Computed values

subsurface interstitial N under the Ni/Si-terminated NiSi(010) surface, axes b < a < c, 1.7 N atoms/nm², most stable site 2.15 to 4.3 Å deep | rev-vdW-DF2 (remark: this method missed its lab check on pure metals; run without spin, though it may be magnetic) | E_abs(N) vs. NH3(g) − 3/2 H2(g) (exothermic if < 0) 2.37 eV | energy difference ΔE with respect to N at the surface adsorption site 2.58 eV
corundum (Al2O3), interstitial N atom, total magnetic moment 2 μB for q = +1 and 1 μB for q = 0 | r2SCAN meta-GGA (remark: the same atoms are lower as another defect; such values missed their lab check) | reorganization energy in charge state +1, from the optimized geometry of charge state 0 1.27 eV | dimensionless Huang–Rhys coupling constant S for the defect relaxing in charge state +1 from its charge 0 geometry 26 | effective phonon energy ħΩ in charge state +1, along the +1/0 configuration coordinate 38 meV | reorganization energy in charge state 0, from the optimized geometry of charge state +1 1.69 eV | dimensionless Huang–Rhys coupling constant S for the defect relaxing in charge state 0 from its charge +1 geometry 27 | effective phonon energy ħΩ in charge state 0, along the +1/0 configuration coordinate 55 meV
SeZn, Ge-for-Zn substitution, total magnetic moment 1 μB for q = +1 and 0 μB for q = 0 | HSE06 + one-dimensional multiphonon theory (remark: from an extrapolated curve; other routes probably dominate; such values missed their lab check badly, and real capture can be far faster) | electron-capture cross section of the +1 charge state at 300 K, direct multiphonon process 2.1e-16 cm² | electron-capture cross section of the +1 charge state at 150 K, direct multiphonon process 6.6e-18 cm² | electron-capture cross section of the +1 charge state at 450 K, direct multiphonon process 1.2e-15 cm² | electron capture coefficient Cn at 300 K by direct multiphonon capture, initial charge state +1 6.7e-09 cm³/s | local Arrhenius activation energy of the electron-capture cross-section σn at about 300 K, trap charge +1 before capture 0.13 eV
hexagonal Ru (P6_3/mmc), Zn randomly substituted for Ru, defect-to-lattice-site ratio 12.0:100, frozen ions, orientationally averaged | r²SCAN + Kubo-Greenwood on PBEsol geometries | ρ0 64.9 μΩ cm | residual resistivity per unit defect concentration 5.4 μΩ cm per % of sites
R3m-phase InGaZnO4 doped on the In site at Sc/(Sc + In) = 11.1 at.% (1.4×10²¹ Sc atoms/cm³), crystalline, Ga and Zn in distinct layers, ordered neutral dopants, lattice constants fixed at pristine r2SCAN values, SOC neglected | LAK on r²SCAN geometries (remark: not checked against measurements) | number of free carriers per dopant atom in the host bands 0.00
chd* → cyclo[CH2CHCHCHCHCH]* + H* on Mo(110) with 2.7 CH2CHCH2 nm⁻² preadsorbed, 1.12 nm² cell, chd: 1,3-cyclohexadiene | rev-vdW-DF2 (remark: this method missed its lab check on clean surfaces' barriers; the layer rearranges into a higher form than its reference, and a lower one may exist) | forward barrier Ea,fwd, referenced to the adsorbed reactant 0.16 eV | transition-state energy relative to that on the clean surface, both referenced to the gas phase 0.81 eV
Ag substituting for Al at the Σ5 (310)[001] symmetric tilt grain boundary in CsCl-type RhAl, substituting for Al 1.3 Å from the boundary plane, one solute atom per 0.84 nm² | r2SCAN meta-GGA (remark: not checked against measurements) | ΔE_seg from a substitutional site in bulk RhAl (negative = attractive) -0.58 eV
MgO (Fm-3m), Co migration by the interstitial mechanism, path: the lowest for long-range travel, charge +1 | r2SCAN meta-GGA (remark: a rival form or path lies close; the supercell may bias an open shell's anisotropy; not checked against measurements) | Em(ΔV/V0 = -1.5%, hydrostatic strain) 0.307 eV | Em(ΔV/V0 = +1.5%, hydrostatic strain) 0.285 eV | diffusion barrier with -2% equibiaxial strain applied in the (001) plane (most favourable orientation) 0.198 eV | diffusion barrier with +2% equibiaxial strain applied in the (001) plane (most favourable orientation) 0.051 eV | Em under [110] uniaxial stress at -1% strain (most favourable orientation) 0.226 eV | Em under [110] uniaxial stress at +1% strain (most favourable orientation) 0.163 eV